DFT results

Ca–Sr pair (neutral atoms, isolated), lowest electronic state found, classical scattering, repulsive part of the potential, vs. center-of-mass energy / scalar-relativistic Hartree-Fock (remark: not checked against measurements) / MTCS at 100 eV 4.66 Å² / MTCS at 300 eV 2.62 Å² / MTCS at 1000 eV 1.27 Å² / MTCS at 3000 eV 0.605 Å²